{"formula": "IrLiSnTi", "sg": "F-43m", "xc": "GGA-PBEsol", "computed band gap [eV]": 0.97}
{"formula": "AuCl2CsIRb3", "sg": "Pm", "xc": "TM", "computed band gap [eV]": 3.03}
{"formula": "InGa3As2Sb2", "sg": "Amm2", "case": "at 8 GPa", "xc": "optB88-vdW", "computed band gap [eV]": 0.00}
{"formula": "cubic Na3Sb", "sg": "Fm-3m", "case": "[001] axis strained uniaxially by +1%", "xc": "r²SCAN", "computed band gap [eV]": 1.19, "observed": "unstrained Na3Sb (α, P63/mmc): band gap = 1.1 eV"}